Simulation summary

Ti2CN in I41/amd, interstitial Si, an ordered alloy
functional: r2SCAN meta-GGA
remark: not checked against measurements
solution energy (against bulk Si): 7.09 eV

molybdenum silicide MoSi2 in I4/mmm, isolated [110] wire in vacuum, 0.95 nm in diameter,, 24 atoms/cell, cell formula Mo8Si16
functional: r2SCAN meta-GGA
remark: this method missed its lab check on elements' work functions; partly reconstructed from the ideal cut; magnetic here, unlike the bulk, perhaps spuriously
work function: 4.42 eV

gas-phase AsH3 elimination from TaCl5(AsH3)⁻ yielding TaCl5⁻
functional: ωB97M-V//ωB97X-D3(BJ)
remark: not checked against measurements; far from the other functionals
dissociation energy at 0 K: 0.32 eV

AlN(0001), with NH2 on three in four of the top Al atoms and NH3 on the rest, bis(dimethylamino)dimethylsilane adsorbed, 1.00 nm² cell
functional: transition-state theory on rev-vdW-DF2//r2SCAN+rVV10
remark: not checked against measurements; the polar slab has an unscreened field
log10 of the rate constant of molecular desorption in s⁻¹ (150 °C): 12.8